* WMoO6 (P21): PBEsol average distance between Mo and its 6 nearest neighbours 1.928 Å